DFT results

- GaBAl4N6 [Cm]: DFT-LDA (remark: doubtful: it includes the strain energy of another functional's geometry) ΔH_mix relative to GaAl2N3 (Cm) and BAl2N3 (Cm) 58.95 meV atom⁻¹